Computed values

r2SCAN molecular dynamics run on Si(100)-(2×1) with Cl-saturated dimers (1 Cl on each dimer Si), recoil ejection of Cl from the surface, kick 25° from the outward normal at a random open azimuth to the Cl atom, which has 1 Cl-Si bond to the surface and is outermost, 1.18 nm² cell at 0 K (remark: not checked against measurements) finished: estimated final outward KE of ejected Cl following a recoil of 5.119 eV = 0.21 eV, estimated final outward KE of ejected Cl following a recoil of 6.609 eV = 1.62 eV
r2SCAN molecular dynamics run on chlorinated monoclinic HfO2(-111), with 2.3 terminal Cl and 6.9 bridging Cl per nm², recoil ejection of Cl from the surface, kick 25° from the outward normal at a random open azimuth to the Cl atom, which has 1 Cl-Hf bond to the surface and is outermost, 1.31 nm² cell at 0 K (remark: not checked against measurements; the fragment may still share charge with the slab where its flight was stopped) finished: estimated final outward KE of ejected Cl following a recoil of 6.091 eV = 0.16 eV